DFT results

1. BaP (C2/m): PET-OMAD-S (machine-learned potential) bulk modulus K 36 GPa
2. hexagonal YPdAs (P6_3mc, No. 186): PET-OMAD-S (machine-learned potential) bulk modulus K 102 GPa
3. hexagonal Ta2Zr2VN5 (P-6m2, No. 187): PBEsol bulk modulus K 298 GPa
4. cubic TaTiW2 (Fm-3m, No. 225): SevenNet-0 (machine-learned potential) bulk modulus K 212 GPa
5. monoclinic LaSeS (Cm, No. 8): PBEsol bulk modulus K 50 GPa
6. RbCdSbBr5Cl (P1): PET-OMat-S+D3(BJ) (machine-learned potential) bulk modulus K 9 GPa
7. Ti3Ir2NiGa2Al (Amm2): PBEsol bulk modulus K 188 GPa
8. trigonal SrAg2S2 (P-3m1, No. 164): HSE06 bulk modulus K 57 GPa
9. SrMg3S4 (Cmmm): MACE-MPA-0 (machine-learned potential) bulk modulus K 66 GPa
10. tetragonal BeCd2HgTe4 (I-42m, No. 121): PET-OMat-S (machine-learned potential) bulk modulus K 39 GPa
11. Zn2ScIn3O8 (R-3m): PBEsol bulk modulus K 152 GPa
12. tetragonal W3Ge4 (I4/mmm, No. 139): r2SCAN bulk modulus K 207 GPa